Computed values

## InGaZnO<sub>4</sub> quenched into the amorphous state at 3 K ps⁻¹, H atom (of a hydroxyl; nearest O at 0.969 and 2.08 Å; its O has Ga at 1.97 Å (which has 4 O), In at 2.19 Å (6 O)) at interstitial H (charge -1; as a hydroxyl; nearest metals Ga at 2.4 Å, Ga at 2.5 Å, Zn at 2.5 Å, Ga at 2.8 Å and In at 2.8 Å)
r2SCAN meta-GGA results
remark: such values missed their lab check, which had only other elements; a learned potential made the glass; the structure isn't a minimum in HSE06; metals trap two of the electrons, and in HSE06 such forms are almost never as stable as charge +1; includes a lasting rearrangement of the glass
²H quadrupole coupling constant C_Q: 0.282 MHz
electric field gradient asymmetry parameter: 0.04

## amorphous SiO2 with 4.1 OH per nm², band of the N-C stretch of CH3 bonded to N (mixed with the N-C stretch of CH2 bonded to C and N; skeletal bend at Hf bonded to three N and O; the 2nd highest in wavenumber of 3 such; one mode per cell) at the reacting site after the step O-H* + Hf(NEtMe)4 → O-Hf(NEtMe)3* + HNEtMe, 1.5 nm² cell
rev-vdW-DF2 results
remark: such values missed their lab check in r2SCAN+rVV10; one small patch, and a learned potential made the glass; the product may have lower forms
harmonic vibrational wavenumber ν̃: 1113 cm-1

## baddeleyite-type HfO<sub>2</sub>, defect pair of a substitutional Sn impurity at the Hf site and an O monovacancy, charge -1, spin 1/2, on the O site with 3 Hf at a mean 2.08 Å, about C1 symmetry, nucleus: O with 3 Hf at 2.07 to 2.15 Å, 2.89 Å from the atom with the most spin
r2SCAN on HSE06 geometries results
remark: in a test radical the isotropic part was over 25% off the all-electron value
¹⁷O isotropic hyperfine coupling constant: -24.7 MHz
axial component of the ¹⁷O hyperfine tensor, (A∥ − A<sub>iso</sub>)/2: -2.75 MHz

## reaction C2* → 2 C* on Al-terminated γ-TiAl(110)
rev-vdW-DF2 results
remark: not checked against measurements
reaction energy relative to isolated adsorbed species, without coadsorbate interactions: -0.37 eV

## Ru(CH<sub>3</sub>)Cl(CO)<sub>3</sub> on Ru(0001)
optB88-vdW//rev-vdW-DF2 results
remark: the same calculation in rev-vdW-DF2 missed its lab check
E<sub>form</sub> (ref. Ru(s), CH<sub>4</sub>(g), H<sub>2</sub>O(g), HCl(g), H<sub>2</sub>(g)): 2.58 eV

## diamond cubic Si (Fd-3m), interstitial Mg, charge +2
HSE06 hybrid DFT results
isotropic on-site force constant of Mg: 8.7 eV/Å²